DFT results

PET-OMat-S (machine-learned potential) gives FeS (space group P63/mmc) (remark: doubtful: it relaxed to a cell whose proportions differ from the given one's by over 8%) a lowest optical phonon at the zone centre (negative if imaginary) of 111.0 cm⁻¹. DFT (PBEsol) gives W3Re (space group P2/m) (+2% biaxial strain in the (001) plane) a longest distance from W to its first shell of neighbours of 2.774 Å and a strain normal to the (001) plane of -1.634 %. PBE+U predicts that Ba₄MnCoO₆ (space group Cc, monoclinic) has a volume of 18.1 Å³ per atom. HSE06@PBE gives GeSi₃O₈ (space group C2, monoclinic) (+1.6% (001) biaxial strain) a calculated smallest direct gap of 6.690 eV.